Calculations on the (110) surface of Ti2TaO6 (P42nm) (top layer 3 O, then Ti4Ta2O6, from the bulk band edges) with r2SCAN+U yield a valence band maximum below the vacuum level of 5.2 eV. With DFT-HSE06, we obtain for the (13-3) surface of Ba9La2S12 (C2/m) (top layer 2 S, then Ba9La2S8, from the bulk band edges) a valence band maximum below the vacuum level of 5.2 eV. With DFT-HSE06, we obtain for the (110) surface of Sr4RhTaO8 (Cmmm) (top layer a half-occupied layer of Rh, then Sr, from the bulk band edges) a valence band maximum below the vacuum level of 3.8 eV. Calculations on the (001) surface of Zn5TeSe4 (I-4m2) (top layer a half-occupied layer of Zn, then Se, Zn, Se, Zn and Te, from the bulk band edges) with DFT-HSE06 yield a valence band maximum below the vacuum level of 5.7 eV. Calculations on the (20-1) surface of Ag3P11 (Cm) (top layer 2 P, then P and Ag, from the bulk band edges) with DFT-r2SCAN yield a valence band maximum below the vacuum level of 5.1 eV. Calculations on the (001) surface of Sr3Fe2O8 (C2/m) (top layer Sr, then 2 O, from the bulk band edges) with DFT-HSE06 yield a valence band maximum below the vacuum level of 4.3 eV. With DFT-r2SCAN, we obtain for the (001) surface of La2CuS4 (P21/c) (ending in S over S and La, from the bulk band edges) a valence band maximum below the vacuum level of 5.0 eV. Calculations on the (10-1) surface of TeSeO (P21/m) (top layer Te, then O, from the bulk band edges) with DFT-HSE06 yield a valence band maximum below the vacuum level of 5.7 eV. With DFT-r2SCAN, we obtain for the (101) surface of barium digermanide (Pnma) (top layer Ge, then BaGe3, from the bulk band edges) a valence band maximum below the vacuum level of 3.8 eV. With DFT-HSE06, we obtain for the (100) surface of YCuO3 (Pnma) (top layer 2 O, then Y, from the bulk band edges) a valence band maximum below the vacuum level of 6.9 eV. With DFT-HSE06, we obtain for the (10-10) surface of Cd5TeSe4 (P3m1) (top layer Cd5Te2Se3, then Cd5Se5, from the bulk band edges) a valence band maximum below the vacuum level of 5.7 eV. With DFT-r2SCAN, we obtain for the (110) surface of GdY15O24 (C2) (top layer YO2, then O, from the bulk band edges) a valence band maximum below the vacuum level of 5.2 eV. With DFT-r2SCAN, we obtain for the (111) surface of thenardite-type silver sulfate (top layer Ag, then O, from the bulk band edges) a valence band maximum below the vacuum level of 5.7 eV. Calculations on the (10-10) surface of SrGe4O9 (P321) (top layer GeO (out of GeO2), then O (out of GeO2) and O, from the bulk band edges) with DFT-r2SCAN yield a valence band maximum below the vacuum level of 8.3 eV. Calculations on the (100) surface of Ge4Se3S (Pmn21) (top layer Ge2SeS, then Ge2Se2, from the bulk band edges) with DFT-r2SCAN yield a valence band maximum below the vacuum level of 4.6 eV. With DFT-HSE06, we obtain for the (0001) surface of aphthitalite (tripotassium sodium disulfate) (top layer a half-occupied layer of Na, then K, from the bulk band edges) a valence band maximum below the vacuum level of 5.6 eV. Calculations on the (331) surface of vacancy-ordered double perovskite Cs2PtCl6 (Fm-3m) (ending in 2 Cl over CsCl, from the bulk band edges) with DFT-HSE06 yield a valence band maximum below the vacuum level of 8.0 eV. Calculations on the (101) surface of Hf7ZrO16 (I-4m2) (top layer 2 O, then 2 O and Hf3Zr, from the bulk band edges) with DFT-HSE06 yield a valence band maximum below the vacuum level of 8.2 eV. Calculations on the (110) surface of barium metatantalate (Pbam) (top layer a half-occupied layer of Ba, then O, from the bulk band edges) with DFT-HSE06 yield a valence band maximum below the vacuum level of 5.4 eV. Calculations on the (11-20) surface of GdAlO3 (R-3c) (ending in 2 O over O, from the bulk band edges) with DFT-HSE06 yield a valence band maximum below the vacuum level of 7.8 eV. Calculations on the (001) surface of LaMnN2 (Pmmn) (top layer N, then La, from the bulk band edges) with DFT-r2SCAN yield a valence band maximum below the vacuum level of 2.6 eV. With DFT-r2SCAN, we obtain for the (001) surface of Pr3SbO7 (Cmcm) (top layer Pr2O3, then 2 O, from the bulk band edges) (remark: 4f levels left out) a valence band maximum below the vacuum level of 4.5 eV. With DFT-HSE06, we obtain for the (011) surface of LaY2TaO7 (Cmcm) (ending in O over 2 O, from the bulk band edges) a valence band maximum below the vacuum level of 7.0 eV. Calculations on the (110) surface of In3AsSe2S (Pmn21) (top layer S, then InSe, from the bulk band edges) with r2SCAN+rVV10 yield a valence band maximum below the vacuum level of 5.7 eV. Calculations on the (10-1) surface of Y2CuFeO6 (P21/c) (top layer 2 O, then O, from the bulk band edges) with r2SCAN+U yield a valence band maximum below the vacuum level of 5.8 eV. Calculations on the (110) surface of CuGaSeS (Cc) (top layer Se, then Ga, from the bulk band edges) with DFT-HSE06 yield a valence band maximum below the vacuum level of 5.7 eV. With DFT-HSE06, we obtain for the (001) surface of calcium thiogallate (Fddd) (top layer a half-occupied layer of Ca, then S, Ga2S2, S, Ca and S, from the bulk band edges) a valence band maximum below the vacuum level of 5.4 eV. With DFT-HSE06, we obtain for the (11-1) surface of Ba2SrWO6 (C2/m) (top layer O, then 2 Ba, from the bulk band edges) a valence band maximum below the vacuum level of 5.0 eV. Calculations on the (110) surface of YVO2(SeO3)2 (Aem2) (ending in O over O and O, from the bulk band edges) with DFT-r2SCAN yield a valence band maximum below the vacuum level of 7.0 eV. With DFT-HSE06, we obtain for the (100) surface of Cu2InAlSeS3 (P1) (ending in S over In, from the bulk band edges) a valence band maximum below the vacuum level of 6.1 eV. With DFT-HSE06, we obtain for the (210) surface of Mg4(CN2)N2 (Pnma) (ending in Mg over 2 N, from the bulk band edges) a valence band maximum below the vacuum level of 4.7 eV. Calculations on the (100) surface of lithium tetrachlorogallate (P21/c) (top layer Cl, then GaCl, from the bulk band edges) with DFT-HSE06 yield a valence band maximum below the vacuum level of 9.4 eV.